DFT results

compound & symmetry & functional & electronic permittivity by r2SCAN & experiment \\
\hline
Ta$_{2}$NbBr$_{7}$ & I4/mmm & r²SCAN & 5.15 & - \\
CaMg$_{2}$N$_{2}$ (calcium magnesium nitride) & P$\bar{3}$m1 & r²SCAN & 5.15 & - \\
dawsonite-type NaGa(CO$_{3}$)(OH)$_{2}$ & - & r²SCAN & 2.52 & - \\
double perovskite Cs$_{2}$BiCuCl$_{6}$ & - & r²SCAN & 4.84 & - \\
Cs$_{2}$AgICl$_{6}$ & I4/mmm & r²SCAN & 7.20 & - \\
rock-salt rubidium fluoride & Fm$\bar{3}$m & r²SCAN & 2.01 & electronic permittivity 1.93 (square of refractive index) \\
Li$_{4}$SiO$_{4}$ (tetralithium orthosilicate) & Cm & r²SCAN & 2.60 & - \\
NaLaHf2O6 & R3 & r²SCAN & 4.25 & - \\